First-principles data

## a single Bi adatom on Mo(110)
r2SCAN+rVV10 results
remark: this method missed its lab check on barriers
minimum activation energy for surface diffusion by hopping: 0.518 eV

## a single Cu adatom on Cu(100) with Pt in a quarter of its top layer
r2SCAN+rVV10 results
remark: not checked against measurements; the added element's arrangement is assumed
minimum activation energy for surface diffusion by hopping: 0.606 eV
exchange diffusion barrier with a surface atom: 1.022 eV

## Ag/Ru(0001) (single adatom, 1 ML H in fcc hollows)
RPBE results
remark: the same calculation in r2SCAN+rVV10 missed its lab check on barriers
minimum activation energy for surface diffusion by hopping: 0.189 eV

## single molybdenum adatom on Ta(110) whose surface layer is a quarter Si
r2SCAN+rVV10 results
remark: not checked against measurements; the added element's arrangement is assumed
minimum activation energy for surface diffusion by hopping: 1.802 eV

## single molybdenum adatom on Co(0001) whose surface layer is a quarter Ru
r2SCAN+rVV10 results
remark: not checked against measurements; the added element's arrangement is assumed
minimum activation energy for surface diffusion by hopping: 0.286 eV

## single molybdenum adatom on W(110) whose surface layer is a quarter Zn
r2SCAN+rVV10 results
remark: not checked against measurements; the added element's arrangement is assumed
minimum activation energy for surface diffusion by hopping: 1.589 eV